First-principles data

Formula  System  Method  off-centre shift of boron relative to the lattice site [Å]
c-In₂O₃  In-site B, C2 In site, q = +2, off-center B after relaxation  DFT (r2SCAN)  0.82